DFT results

PbSSeZn [No. 156] | PBE | density 5.496 g/cm³ | mean distance to the nearest neighbour 2.567 Å | lattice constant a 4.123 Å | lattice constant c 23.61 Å | mean distance from the Zn site to its 4 nearest neighbours 2.488 Å
stumpflite (PtSb) | PBE | density 12.28 g/cm³ | mean distance to the nearest neighbour 2.787 Å | lattice constant a 4.227 Å | lattice constant c 5.538 Å | mean distance from the Pt site to its 8 nearest neighbours 2.796 Å [experiment: a = 4.13, c = 5.47 Å (NiAs type)]
SiS2 [P42/mnm] | PBEsol | density 2.976 g/cm³ | mean distance to the nearest neighbour 2.233 Å | lattice constant a 5.563 Å | lattice constant c 3.326 Å | mean distance from the Si site to its 6 nearest neighbours 2.303 Å [experiment: SiS2 (Ibam): density = 2020 kg/m³ (298 K)]
BaCaO6Zr2 [No. 123] | PBE | density 5.159 g/cm³ | mean distance to the nearest neighbour 2.250 Å | lattice constant a 4.187 Å | lattice constant c 8.370 Å | mean distance from the Zr site to its 6 nearest neighbours 2.093 Å
CN2Nb2V [No. 156] | r2SCAN | density 7.481 g/cm³ | mean distance to the nearest neighbour 2.145 Å | lattice constant a 3.054 Å | lattice constant c 7.608 Å | mean distance from the V site to its 6 nearest neighbours 2.118 Å
TiMoGe4 [P2/c] | r2SCAN | density 7.749 g/cm³ | mean distance to the nearest neighbour 2.587 Å | lattice constant a 6.115 Å | lattice constant b 4.934 Å | lattice constant c 6.170 Å | β of the conventional cell 90.65 °
AlInP2 [No. 216] | PBE | density 3.597 g/cm³ | mean distance to the nearest neighbour 2.440 Å | lattice constant a 11.46 Å
ReZn [No. 221] | PBEsol | density 15.35 g/cm³ | mean distance to the nearest neighbour 2.605 Å | lattice constant a 3.008 Å | mean distance from the Re site to its 8 nearest neighbours 2.605 Å
In [No. 221] | PBEsol | density 7.055 g/cm³ | mean distance to the nearest neighbour 3.001 Å | lattice constant a 3.001 Å | mean distance from the In site to its 6 nearest neighbours 3.001 Å [experiment: In (distorted fcc, I4/mmm): density = 7.3 g/cm³]
HfPtSSe3 [No. 156] | PBE+D3(BJ) | density 8.087 g/cm³ | mean distance to the nearest neighbour 2.548 Å | lattice constant a 3.690 Å | lattice constant c 11.19 Å | mean distance from the Hf site to its 6 nearest neighbours 2.610 Å
CNb2Ti [No. 194] | PBE | density 6.740 g/cm³ | mean distance to the nearest neighbour 2.387 Å | lattice constant a 3.089 Å | lattice constant c 14.65 Å | mean distance from the Ti site to its 12 nearest neighbours 3.038 Å
Al8NAs4Sb3 [P3m1] | PBEsol | density 3.955 g/cm³ | mean distance to the nearest neighbour 2.411 Å | lattice constant a 4.035 Å | lattice constant c 26.64 Å | mean distance from the Al site to its first shell of neighbours 2.476 Å